Computed values

r2SCAN gives AgBeF$_3$ (silver beryllium fluoride) [C2/c, monoclinic] an electron density-of-states effective mass of 0.65 m_e, a CB effective density of states at 300 K of 1.3e+19 cm^-3, a spacing of the two lowest CBs of 1.83 eV, a hole eff. mass of 14 m_e, a hole DOS mass m$_{dh}$ of 15 m_e and a VB effective density of states at 300 K of 1.5e+21 cm^-3. r2SCAN+rVV10 predicts that the Sr-Ag-Bi compound Sr$_4$Ag$_3$Bi$_8$ [P$\bar{4}$m2, tetragonal] has a 4d orbital population per Ag atom (occupied states) of 9.8, an occupied Ag 4d band center relative to the Fermi level of -4.85 eV, a 6s orbital population per Bi atom (occupied states) of 1.9, an occupied Bi 6s band center relative to the Fermi level of -10.61 eV, a 6p orbital population per Bi atom (occupied states) of 3.8 and an occupied Bi 6p band center relative to the Fermi level of -1.93 eV. r2SCAN predicts that Nb6RhPt [Pm-3] has an unscreened free-electron (Drude) plasma energy of 2.87 eV, an energy of the lowest-lying plasmon of 16.35 eV, a Q$_{LSP}$ (−ε′/ε″) at 633 nm of 0.14, a solar energy absorption of an opaque layer of 32 %, a visible transmittance T$_{vis}$ at a film thickness of 10 nm of 10 % and an average interband ε₂ between 800 and 2500 nm of 72. r2SCAN+rVV10 gives TlHoTe$_2$ (thallium holmium telluride) [R$\bar{3}$m, rhombohedral] a bulk modulus B of 37 GPa.